Computed values

crystal & symmetry & case & method & remark & result \\
\hline
Y2PdGe(110) surface & P21/m & 10.0 Å slab & HSEsol & - & electronic density of states near the Fermi level (within about 0.2 eV) 0.545 states/eV per atom \\
TaMn2Ge & Fm-3m & (110) surface, 6.2 Å film & r2SCAN+rVV10 & - & electronic density of states near the Fermi level (within about 0.2 eV) 0.493 states/eV per atom; spin polarization near the Fermi level -7.80 %; maximum site-projected spin moment 3.634 μ_B \\
Mg2AuAg & - & (110) film, about 9 Å thick, with Cu for the outermost Ag & rev-vdW-DF2 & doubtful & electronic density of states near the Fermi level (within about 0.2 eV) 0.346 states/eV per atom \\
Sc2FeIn(110) surface & P4/mmm & 4.5 Å slab & TASK & - & electronic density of states near the Fermi level (within about 0.2 eV) 0.827 states/eV per atom \\
SrRuGe3(11-20) surface & P63/mmc & 9.2 Å slab & rev-vdW-DF2 & - & electronic density of states near the Fermi level (within about 0.2 eV) 0.550 states/eV per atom \\
CeAu4Zn2 & I4/mmm & (100) surface, 3.5 Å film & mBEEF & - & electronic density of states near the Fermi level (within about 0.2 eV) 0.760 states/eV per atom; spin polarization near the Fermi level 60.09 %; maximum site-projected spin moment 1.224 μ_B \\
perovskite CaNbO3(001) surface & - & 5.5 Å slab & PBEsol & - & electronic density of states near the Fermi level (within about 0.2 eV) 0.412 states/eV per atom \\
AlSnS2 & I4/mcm & (100) surface, 11.7 Å film & LDA & doubtful & electronic density of states near the Fermi level (within about 0.2 eV) 0.262 states/eV per atom \\
Ba4IrCuZn2(11-20) surface & P-6m2 & 11.1 Å slab & GAM & - & electronic density of states near the Fermi level (within about 0.2 eV) 0.693 states/eV per atom \\
FeBi2 & I4/mcm & (101) surface, 10.9 Å film & r2SCAN & - & electronic density of states near the Fermi level (within about 0.2 eV) 0.620 states/eV per atom; spin polarization near the Fermi level -28.15 %; maximum site-projected spin moment 2.856 μ_B \\
Ti2GaC(11-20) surface & R-3m & 4.6 Å slab & r2SCAN+SOC & - & electronic density of states near the Fermi level (within about 0.2 eV) 0.703 states/eV per atom \\
YbAl2Ge2 & - & thin (0001)-oriented layer, with a thickness of about 14 Å & LDA & doubtful & electronic density of states near the Fermi level (within about 0.2 eV) 0.904 states/eV per atom \\